Calculated properties

[PET-OMAD-S (machine-learned potential)] Y3PAs2 (C2/m): V/N = 23 Å3/atom
[HSE06] TiIrCoSi (titanium iridium cobalt silicide) (F-43m) (remark: not the ground state): calculated largest E_g near the Fermi energy = 0.993 eV, calculated occupied-unoccupied gap = 0.993 eV, max. atomic spin moment m_s = 1.800 μ_B
[r2SCAN+rVV10] CsTlBr2 (R-3m), neutral Cs vacancy, 28-atom cell, from the pure elements (remark: doubtful: it includes the strain energy of another functional's geometry): defect formation energy = 4.8 eV
[r2SCAN] V2Ir3Al intermetallic (P4/mmm), Zn-for-Al substitution, sublattice concentration 1/4: mean density of states in a window of roughly ±0.4 eV centred on E_F = 0.760 states/eV per atom
[r2SCAN] CaY2O4 (Cmcm): mass density = 4.734 g cm⁻³, average nearest-neighbor distance ⟨d_NN⟩ = 2.253 Å, lattice parameter a = 3.302 Å, unit cell dimension b = 11.00 Å, c-axis length = 10.89 Å, Y–neighbour distance averaged over the 6 closest atoms = 2.289 Å
[r2SCAN] vacancy-ordered double perovskite Rb2SnCl6 (Fm-3m): E_form = -1.8 eV atom⁻¹; vs measured: formation enthalpy = -1529 kJ/mol (single crystal, 298 K)
[HSE06] α′-Ag3In (Pm-3m), Bi-for-In substitution, sublattice concentration 1/8 (remark: doubtful): substitution energy E_sub = 0.5 eV
[rev-vdW-DF2] TaMoB (tantalum molybdenum boride) (Cmcm), (001) face, d_slab = 6.3 Å (remark: doubtful: it includes the strain energy of another functional's geometry): surface energy γ = 3.7 J/m²
[HSE06] Li2HgSnS3Te (Cm): effective mass of electrons = 0.20 m0
[r2SCAN+rVV10] Zn3Al2O6 (zinc aluminum oxide) (R3m), neutral Zn vacancy (site 1 of 3), supercell of 44 atoms: net magnetic moment of the simulation cell (spin only) = 1.964 μ_B, max. atomic spin moment m_s = 0.482 μ_B
[r2SCAN] MnAu2Al intermetallic (P6_3/mmc): lattice parameter a = 4.356 Å, c-axis length = 8.450 Å
[LDA] InGa4Al intermetallic (C2/m), (010) face, d_slab = 9.6 Å (remark: doubtful): mean density of states in a window of roughly ±0.2 eV centred on E_F = 0.343 states/eV per atom